Simulation summary

Tb2Pd3CuP4 (terbium palladium copper phosphide) (space group C222, no. 21) | r²SCAN | formation enthalpy: -0.96 eV/atom
LaBi3S6 (lanthanum bismuth sulfide) (space group P2_1/c, no. 14) | r²SCAN+rVV10 | static dielectric constant: 46.4
TaNbSe6 (tantalum niobium selenide) (space group P2_1/m, no. 11) | r²SCAN+rVV10 | net transport spin polarization along the majority-spin direction: 0.0 % | root mean square Fermi velocity: 2.50 10⁵ m/s | minimum plasma frequency over all directions: 0.76 eV | product of bulk resistivity and electron mean free path: 92.2 10⁻¹⁶ Ω m² | (ρλ)_min (best transport axis): 50.6 10⁻¹⁶ Ω m² | resistivity scaling figure of merit ρ_0 × λ (worst axis): 174.3 10⁻¹⁶ Ω m²
LiGa2SbO6 (space group Pmn2_1, no. 31) | r²SCAN | highest hole effective mass in any crystal direction: 11.71 m₀ | separation ΔE between the top valence band and the next lower band at the hole band edge: 0.24 eV | minimum interband spacing to the next-higher band over near-edge electron states: 2.43 eV | minimum energy spacing between the highest and second-highest valence bands near the band edge: 0.08 eV | energy separation between the CBM and the opposite-spin conduction band edge: 0.00 eV | energy separation between the VBM and the opposite-spin valence band edge: 0.00 eV